Computed values

monoclinic Sn2In2S5 (No. 12); r2SCAN+rVV10; elastic stiffness constant C46 1.0 GPa
orthorhombic WVB2 (No. 38); r²SCAN; elastic stiffness constant C44 245 GPa; elastic stiffness constant C55 225 GPa; elastic stiffness constant C66 284 GPa
rhombohedral YKS2 (No. 166); r2SCAN+rVV10; elastic stiffness constant C11 102 GPa; elastic stiffness constant C12 27.0 GPa; elastic stiffness constant C13 27.3 GPa; elastic stiffness constant C33 79.8 GPa; elastic stiffness constant C44 31.7 GPa; elastic stiffness constant C14 10.9 GPa
triclinic NaSn(C2O4)F·H2O (No. 2); r2SCAN+rVV10; elastic stiffness constant C11 82.9 GPa; elastic stiffness constant C12 6.6 GPa; elastic stiffness constant C13 22.6 GPa; elastic stiffness constant C22 24.8 GPa; elastic stiffness constant C23 18.9 GPa; elastic stiffness constant C33 54.3 GPa
monoclinic Co3Na5F14 (No. 14); r2SCAN+U; elastic stiffness constant C46 1.0 GPa
monoclinic Pr2Te4O11 (No. 15); r²SCAN; elastic stiffness constant C44 36.0 GPa; elastic stiffness constant C55 39.4 GPa; elastic stiffness constant C66 43.5 GPa; elastic stiffness constant C15 -16.5 GPa; elastic stiffness constant C25 -10.8 GPa; elastic stiffness constant C35 -18.5 GPa
monoclinic Sn4Mg7Sr3 (No. 12); r²SCAN; elastic stiffness constant C44 35.4 GPa; elastic stiffness constant C55 22.7 GPa; elastic stiffness constant C66 32.2 GPa; elastic stiffness constant C15 -2.1 GPa; elastic stiffness constant C25 -0.3 GPa; elastic stiffness constant C35 0.7 GPa
Mg2NiRuSb2 (Ibam); r²SCAN; elastic stiffness constant C44 28.6 GPa; elastic stiffness constant C55 56.3 GPa; elastic stiffness constant C66 24.0 GPa
monoclinic ZrCr2Sr3O9 (No. 5); r2SCAN+U; elastic stiffness constant C46 -5.7 GPa
monoclinic La2Si3O9 (No. 12); r²SCAN; elastic stiffness constant C11 357 GPa; elastic stiffness constant C12 127 GPa; elastic stiffness constant C13 128 GPa; elastic stiffness constant C22 300 GPa; elastic stiffness constant C23 104 GPa; elastic stiffness constant C33 210 GPa
rhombohedral Hf3K2OF12 (No. 166); r²SCAN; elastic stiffness constant C11 179 GPa; elastic stiffness constant C12 66.5 GPa; elastic stiffness constant C13 24.9 GPa; elastic stiffness constant C33 72.8 GPa; elastic stiffness constant C44 26.1 GPa; elastic stiffness constant C14 -2.2 GPa
Pd3AuAl2 (P21/m); r²SCAN; elastic stiffness constant C11 222 GPa; elastic stiffness constant C12 141 GPa; elastic stiffness constant C13 122 GPa; elastic stiffness constant C22 252 GPa; elastic stiffness constant C23 137 GPa; elastic stiffness constant C33 254 GPa
triclinic Al13Ag2 (No. 2); r²SCAN; elastic stiffness constant C11 141 GPa; elastic stiffness constant C12 70.8 GPa; elastic stiffness constant C13 68.8 GPa; elastic stiffness constant C22 137 GPa; elastic stiffness constant C23 69.5 GPa; elastic stiffness constant C33 150 GPa
orthorhombic MnMoAs2 (No. 31); r²SCAN; elastic stiffness constant C11 189 GPa; elastic stiffness constant C12 78.6 GPa; elastic stiffness constant C13 65.7 GPa; elastic stiffness constant C22 196 GPa; elastic stiffness constant C23 90.7 GPa; elastic stiffness constant C33 219 GPa
double perovskite ReMnCa2O6; r2SCAN+U; elastic stiffness constant C44 84.2 GPa; elastic stiffness constant C55 64.3 GPa; elastic stiffness constant C66 59.8 GPa; elastic stiffness constant C15 6.2 GPa; elastic stiffness constant C25 -4.6 GPa; elastic stiffness constant C35 8.6 GPa
monoclinic Ni2B (No. 12); r²SCAN; elastic stiffness constant C46 -14.8 GPa
monoclinic RuY3La (No. 8); r²SCAN; elastic stiffness constant C44 25.5 GPa; elastic stiffness constant C55 13.8 GPa; elastic stiffness constant C66 26.0 GPa; elastic stiffness constant C15 -3.6 GPa; elastic stiffness constant C25 -0.9 GPa; elastic stiffness constant C35 8.2 GPa
orthorhombic AgCa3 (No. 63); r²SCAN; elastic stiffness constant C44 4.0 GPa; elastic stiffness constant C55 15.9 GPa; elastic stiffness constant C66 14.7 GPa
monoclinic ZnPt3Fe (No. 15); r²SCAN; elastic stiffness constant C44 70.2 GPa; elastic stiffness constant C55 72.1 GPa; elastic stiffness constant C66 80.4 GPa; elastic stiffness constant C15 29.3 GPa; elastic stiffness constant C25 -35.3 GPa; elastic stiffness constant C35 18.9 GPa
monoclinic C6H21BN3P (No. 9); r2SCAN+rVV10; elastic stiffness constant C11 24.4 GPa; elastic stiffness constant C12 7.9 GPa; elastic stiffness constant C13 1.9 GPa; elastic stiffness constant C22 15.1 GPa; elastic stiffness constant C23 6.5 GPa; elastic stiffness constant C33 19.9 GPa
tetragonal Al4Ag8Y (No. 139); r²SCAN; elastic stiffness constant C11 189 GPa; elastic stiffness constant C12 65.9 GPa; elastic stiffness constant C13 59.6 GPa; elastic stiffness constant C33 167 GPa; elastic stiffness constant C44 23.8 GPa; elastic stiffness constant C66 32.8 GPa
triclinic Mn2BaAsN2 (No. 2); r²SCAN; elastic stiffness constant C45 3.0 GPa; elastic stiffness constant C46 2.2 GPa; elastic stiffness constant C56 -4.0 GPa
CsSb2Se4 (P-1); r2SCAN+rVV10; elastic stiffness constant C11 30.3 GPa; elastic stiffness constant C12 12.8 GPa; elastic stiffness constant C13 15.0 GPa; elastic stiffness constant C22 51.8 GPa; elastic stiffness constant C23 17.8 GPa; elastic stiffness constant C33 37.1 GPa
tetragonal In2CuPd3 (No. 123); r²SCAN; elastic stiffness constant C11 147 GPa; elastic stiffness constant C12 143 GPa; elastic stiffness constant C13 142 GPa; elastic stiffness constant C33 165 GPa; elastic stiffness constant C44 63.5 GPa; elastic stiffness constant C66 75.1 GPa
monoclinic Ti2VO6H (No. 14); r2SCAN+U; elastic stiffness constant C44 89.7 GPa; elastic stiffness constant C55 76.4 GPa; elastic stiffness constant C66 77.5 GPa; elastic stiffness constant C15 -8.4 GPa; elastic stiffness constant C25 25.8 GPa; elastic stiffness constant C35 -16.9 GPa
cubic TiSiO4 (No. 216); r²SCAN; elastic stiffness constant C11 146 GPa; elastic stiffness constant C12 109 GPa; elastic stiffness constant C44 36.6 GPa
monoclinic KH2PO2 (No. 15); r²SCAN; elastic stiffness constant C11 53.4 GPa; elastic stiffness constant C12 15.1 GPa; elastic stiffness constant C13 17.9 GPa; elastic stiffness constant C22 25.6 GPa; elastic stiffness constant C23 5.6 GPa; elastic stiffness constant C33 30.1 GPa
monoclinic InPt3Pd4 (No. 12); r²SCAN; elastic stiffness constant C11 285 GPa; elastic stiffness constant C12 178 GPa; elastic stiffness constant C13 142 GPa; elastic stiffness constant C22 258 GPa; elastic stiffness constant C23 173 GPa; elastic stiffness constant C33 292 GPa
rhabdophane-type CePO4; r2SCAN+U; elastic stiffness constant C11 162 GPa; elastic stiffness constant C12 61.3 GPa; elastic stiffness constant C13 60.3 GPa; elastic stiffness constant C33 228 GPa; elastic stiffness constant C44 38.0 GPa
Ba2ScAg3Bi4 (P-4m2); r2SCAN+rVV10; elastic stiffness constant C11 69.2 GPa; elastic stiffness constant C12 31.6 GPa; elastic stiffness constant C13 41.8 GPa; elastic stiffness constant C33 72.6 GPa; elastic stiffness constant C44 22.6 GPa; elastic stiffness constant C66 19.0 GPa
rhombohedral Ni2S3O12 (No. 148); r2SCAN+U; elastic stiffness constant C11 86.5 GPa; elastic stiffness constant C12 8.4 GPa; elastic stiffness constant C13 25.4 GPa; elastic stiffness constant C33 79.7 GPa; elastic stiffness constant C44 42.1 GPa; elastic stiffness constant C14 -3.5 GPa
Ti6CoCu (I4/mmm); r²SCAN; elastic stiffness constant C11 196 GPa; elastic stiffness constant C12 92.3 GPa; elastic stiffness constant C13 107 GPa; elastic stiffness constant C33 153 GPa; elastic stiffness constant C44 84.5 GPa; elastic stiffness constant C66 73.6 GPa